First-principles data

Crystal & Case & Functional & Remark & Result \\
\hline
amorphous SiO2 with 4.1 OH per nm² & reaction O-H* + Ru(EtCp)2 → O-Ru(EtCp)* + EtCpH (Ru(EtCp)2 = bis(ethylcyclopentadienyl)ruthenium) at a full inhibitor layer of acetic acid (bound by AcOH + OH* → C2H3O2* + H2O; 3.4 per nm²), less one molecule per cell,, 1.45 nm² cell, gas at 10 Pa & transition-state theory on ωB97M-V//r2SCAN+rVV10 & not checked against measurements; one patch of a glass that a learned potential made; the slab has a lower form; with estimated vibrations & Arrhenius activation energy of the reaction from the adsorbed state at 250 °C 2.31 eV; common logarithm of the forward reaction rate coefficient (per second, from the adsorbed state) at 250 °C -11.2; log10 of the reverse rate constant in s⁻¹ at 250 °C 5.1; activation energy from the local Arrhenius slope for gaseous product desorption at 250 °C 1.14 eV; log10 of the desorption rate constant of the gaseous product in s⁻¹ at 250 °C 6.7; decadic logarithm of the reaction probability per incident molecule at 250 °C -22.3 \\
amorphous Al₂O₃ surface bearing 7.2 OH groups per nm² & reaction [CHO2]* + Mo(CO)6 → [CHO2]Mo(CO)5* + CO at a full inhibitor layer of HCOOH (bound by HCOOH + OH* → CHO2* + H2O; 4.5 per nm²), surface cell area 1.11 nm², p = 10 Pa & transition-state theory on HSE06-D3(BJ)//r2SCAN+rVV10 & not checked against measurements; one patch of a glass that a learned potential made; the slab has a lower form; with estimated vibrations & Arrhenius activation energy of the reaction from the adsorbed state at 250 °C 1.36 eV; common logarithm of the forward reaction rate coefficient (per second, from the adsorbed state) at 250 °C -0.4; log10 of the reverse rate constant in s⁻¹ at 250 °C 6.6; decadic logarithm of the reaction probability per incident molecule at 250 °C -11.7 \\
bare Ru(0001) & reaction HfCp(NMe2)3 → C11H22HfN3* + H* (by C-H scission; HfCp(NMe2)3 = (cyclopentadienyl)tris(dimethylamido)hafnium) at a full inhibitor layer of methanethiol (bound by MeSH → CH3S* + ½ H2; 6.3 per nm²), 1.57 nm² cell, gas at 10 Pa & transition-state theory on optB88-vdW//r2SCAN+rVV10 & not checked against measurements; an unconfirmed saddle; the inhibitors move aside, over an unknown barrier; with estimated vibrations & Arrhenius activation energy of the reaction from the adsorbed state at 250 °C 1.78 eV; common logarithm of the forward reaction rate coefficient (per second, from the adsorbed state) at 250 °C -8.8; decadic logarithm of the reaction probability per incident molecule at 250 °C -20.9 \\
clean tungsten (110) surface & reaction Ru(tmm)(CO)3 → Ru(tmm)(CO)2* + CO* (Ru(tmm)(CO)3 = tricarbonyl(trimethylenemethane)ruthenium) at a full inhibitor layer of butanal (bound by butanal → C4H7O* + ½ H2; 4.0 per nm²), surface cell area 1.48 nm², p = 10 Pa & transition-state theory on optB88-vdW//r2SCAN+rVV10 & not checked against measurements; the inhibitors move aside, over an unknown barrier; with estimated vibrations & Arrhenius activation energy of the reaction from the adsorbed state at 250 °C 1.22 eV; common logarithm of the forward reaction rate coefficient (per second, from the adsorbed state) at 250 °C -1.3; log10 of the reverse rate constant in s⁻¹ at 250 °C 3.2; log10 of the forward rate per site in s⁻¹ at 250 °C, ignoring the reverse reaction -10.6 \\
amorphous Si₃N₄ with 4.3×10¹⁴ cm⁻² NH₂ and 4.3×10¹⁴ cm⁻² NH & reaction N-H* + AlHMe2 → N-AlMe2* + H2 (AlHMe2 = hydridodimethylaluminium), surface cell area 1.16 nm², p = 10 Pa & transition-state theory on optB88-vdW//r2SCAN+rVV10 & r2SCAN+rVV10 missed its lab check on sticking probabilities; a higher saddle may lie on the way; its edge-sharing tetrahedra may be unusually reactive; one patch of a glass that a learned potential made; the slab has a lower form & Arrhenius activation energy of the reaction from the adsorbed state at 250 °C 0.62 eV; common logarithm of the forward reaction rate coefficient (per second, from the adsorbed state) at 250 °C 7.1; log10 of the reverse rate constant in s⁻¹ at 250 °C 10.6; decadic logarithm of the reaction probability per incident molecule at 250 °C 0.0 \\
amorphous HfO₂ surface bearing 6.7 OH groups per nm² & reaction [C6H5S]* + Hf(NMe2)4 → NMe2* + [C6H5S]Hf(NMe2)3 (Hf(NMe2)4 = tetrakis(dimethylamido)hafnium) at a full inhibitor layer of benzenethiol (bound by PhSH + OH* → C6H5S* + H2O; 4.2 per nm²), less one molecule per cell,, surface cell area 1.19 nm², p = 10 Pa & transition-state theory on HSE06-D3(BJ)//r2SCAN+rVV10 & not checked against measurements; from a constrained structure, not a true saddle; one patch of a glass that a learned potential made; the true top may be higher; with estimated vibrations & Arrhenius activation energy of the reaction from the adsorbed state at 250 °C 0.29 eV; common logarithm of the forward reaction rate coefficient (per second, from the adsorbed state) at 250 °C 6.4; log10 of the reverse rate constant in s⁻¹ at 250 °C 12.1; decadic logarithm of the reaction probability per incident molecule at 250 °C -4.5 \\